orthorhombic Ag2S3Te(010) surface (Cmc2_1) (top layer Ag2S2, then S) was studied in r2SCAN+rVV10, where its surface energy equals 0.23 J/m2.
Within r2SCAN+rVV10 with HSE06 band edges, an In-on-Ga antisite defect in luzonite-type As4Ga3In (under the most favorable growth conditions for the defect) is found to have a formation energy with Fermi level at valence band top (charge 0) of 0.03 eV.
Cl at the O position in monoclinic BaO9Te4 (C2/c) (8f (0.11, 0.26, 0.43), growth conditions giving the lowest defect formation energy) was studied in r2SCAN with HSE06 band edges, where its formation energy with Fermi level at valence band top (charge +1) equals -0.65 eV, its formation energy with Fermi level at valence band top (charge 0) equals 1.97 eV and its formation energy with Fermi level at valence band top (charge -1) equals 4.20 eV.
The (110) surface of GaAl3P4 (P-43m) (ending in Al2P2 over GaAlP2, from the bulk band edges) was studied in r2SCAN, where its electron affinity equals 3.88 eV.
A neutral Te vacancy in Mg3MnTe4 (P-4m2) (site 2g at 0 0.5 0.13, Te-rich) was studied in r2SCAN+rVV10, where its unrelaxed formation energy equals 4.47 eV and its change of net moment equals 0.0 μB.
A vacant S site in orthorhombic AgLaSSe2Sr (Cmcm) (under the most favorable growth conditions for the defect) was studied in r2SCAN+rVV10 with HSE06 band edges (remark: further charges may be stable), where its formation energy with Fermi level at valence band top (charge +2) equals 1.34 eV, its formation energy with Fermi level at valence band top (charge +1) equals 2.13 eV and its formation energy with Fermi level at valence band top (charge 0) equals 2.91 eV.
Within r2SCAN, a randomly mixed alloy of CaAl3GaO7 (C2/c) is found to have a mean nearest neighbour distances (Al–O) of 1.77 Å and a mean nearest neighbour distances (Ga–O) of 1.84 Å.
rhombohedral Al8C3N4(10-11) surface (R-3m) (top layer Al, then N, Al, C, Al, N, Al and C) was studied in r2SCAN, where its tensile surface stress averaged over directions equals -0.2 N/m.
Within r2SCAN+U, monoclinic F11MnNaZr2(100) surface (C2/m) (top layer a half layer of F, then F, from the bulk band edges) is found to have an ionization energy of 7.77 eV.
AgNO3 (R3c) was studied in r2SCAN with HSE06 band edges (remark: only lower bounds), where its p type limit above valence band equals 0.22 eV and its n type limit below conduction band equals 1.54 eV.
A vacant S site in sodalite-type Mg4N12P6S (under the most favorable growth conditions for the defect) was studied in r2SCAN with HSE06 band edges (remark: further charges may be stable), where its formation energy with Fermi level at valence band top (charge +2) equals -3.10 eV, its formation energy with Fermi level at valence band top (charge +1) equals -1.12 eV, its formation energy with Fermi level at valence band top (charge 0) equals 1.56 eV, its formation energy with Fermi level at valence band top (charge -1) equals 6.96 eV, its formation energy with Fermi level at valence band top (charge -2) equals 12.90 eV and its formation energy with Fermi level at valence band top (charge -3) equals 19.34 eV.
Cl at the O position in orthorhombic RbOH·H2O (Cmc2_1) (at (0, 0.16, 0.49), Wyckoff 4a) was studied in r2SCAN with HSE06 band edges, where its transition level above valence band (+1/-1) equals 4.04 eV and its transition level below conduction band (+1/-1) equals 2.10 eV.
A vacant Al site in triclinic Al3GaO6 (P-1) (on the 2i (0.32, 0.08, 0.68) site) was studied in r2SCAN with HSE06 band edges, where its zero phonon line (electron capture at charge -2) equals 2.84 eV, its relaxation energy (electron capture at charge -2) equals 1.24 eV, its mean phonon energy (electron capture at charge -2) equals 73 meV, its lower bound on the Huang Rhys factor (electron capture at charge -2) equals 17.1, its classical barrier to nonradiative capture (electron capture at charge -2) equals 0.51 eV and its emission peak if radiative (electron capture at charge -2) equals 1.59 eV.
Within r2SCAN, cubic CmPt2(111) surface (Fd-3m) (top layer a half layer of Pt, then Cm) is found to have a surface energy of 1.64 J/m2.
Within r2SCAN, hexagonal CEr5Ge3(10-10) surface (P6_3/mcm) (top layer Er, then Ge and, on the other side, top layer Er, then ErGeC) is found to have a mean surface energy of 1.40 J/m² and a mean tensile surface stress averaged over directions of 0.6 N/m.
Within r2SCAN, Sr at the Hf position complexed with F at the O position in monoclinic HfZrO4 (HZO) (Pc) (ordered alloy phase) is found to have a metastable transition level above valence band (0/-1) of 0.20 eV and a metastable transition level above valence band (-1/-2) of 4.71 eV.